DFT results

Co2Se3, (0001) film, about 10 Å thick by MVS (remark: doubtful: the cells may differ in a second way, such as a distortion that only some of them made, so their differences needn't come from the stated change) => workfunction 4.82 eV
Mg4CuO5 (I4/mmm), (110) surface, 8.4 Å film by HSE => highest spin magnetic moment among all atomic sites 0.766 Bohr magnetons
orthorhombic Ca<sub>5</sub>InGa<sub>2</sub> (Fmmm, orthorhombic), neutral Ca<sub>Ga</sub> defect, 32-atom supercell, elemental reference states by DFT-LDA (remark: doubtful: it includes the strain energy of another functional's geometry) => defect formation energy 1.57 eV
monoclinic Co<sub>2</sub>AsPS<sub>2</sub> (Pm, monoclinic) by evGW@r2SCAN (remark: doubtful) => theoretical E<sub>gap</sub> 1.31 eV
V3Mo2Ru (Cmmm) by r2SCAN+D3(BJ)-ATM => ΔE<sub>f</sub> -0.25 eV/atom
orthorhombic VRh(100) (Cmmm, orthorhombic), 17.3 Å thick by HSE => theoretical E<sub>gap</sub> 0.00 eV
trigonal InGaPSb (P3m1, trigonal), Se<sub>Sb</sub> defect, 1-in-9 replacement by r²SCAN => unit cell dimension a 4.251 Å, unit cell dimension c 6.953 Å, ⟨d<sub>NN</sub>⟩ (dopant site, 4-fold coordination) 2.653 Å, per-atom volume change ΔV/V<sub>0</sub> -0.082 %
M-gadolinium niobate, Ir<sub>Nb</sub> defect, 1-in-4 replacement by r²SCAN => net μ<sub>spin</sub> per cell 30 Bohr magnetons, highest spin magnetic moment among all atomic sites 6.939 Bohr magnetons
CoO₄SnZn (Imma) by HSE => theoretical width of the largest electronic gap close to E<sub>F</sub> 2.170 eV, theoretical E<sub>LUMO</sub> − E<sub>HOMO</sub> 2.170 eV, highest spin magnetic moment among all atomic sites 2.686 Bohr magnetons
cubic HfRu<sub>3</sub>C (Pm-3m, cubic), Ta<sub>Hf</sub> defect, 1-in-8 replacement by r2SCAN-L (remark: doubtful: it includes the strain energy of another functional's geometry) => energy of substitution 1.16 eV
tetragonal LaCoBN(100) (P4/nmm, tetragonal), 12.9 Å thick by r²SCAN => workfunction 2.95 eV
Co8C3N (C2/m) by r²SCAN => DOS within ~0.4 eV of E<sub>F</sub> 0.953 states/eV per atom, E<sub>mix</sub> (ref. Co<sub>2</sub>N and Co<sub>2</sub>C, both Pnnm) -6.752 meV atom⁻¹
monoclinic CdHg<sub>5</sub>Se<sub>2</sub>Te<sub>4</sub> (Cm, monoclinic), neutral Se<sub>i</sub> defect, 36 atoms per supercell by GGA-PBEsol => theoretical E<sub>LUMO</sub> − E<sub>HOMO</sub> 0.000 eV
monoclinic Nb<sub>2</sub>MoSe<sub>6</sub> (C2/m, monoclinic) by rVV10 => lowest zone-centre optic mode frequency (negative when imaginary) 59.00 1/cm
tetragonal W<sub>4</sub>Rh<sub>5</sub>Zn (P4/mmm, tetragonal), Ag<sub>Rh</sub> defect (site 2 of 3), x_Ag = 20% by DFT-LDA => DOS within ~0.4 eV of E<sub>F</sub> 0.602 states/eV per atom
rhombohedral Ag<sub>3</sub>NO<sub>3</sub>Se (R3c, rhombohedral), Bi<sub>Ag</sub> defect, 1-in-12 replacement by HSE => energy of substitution 0.80 eV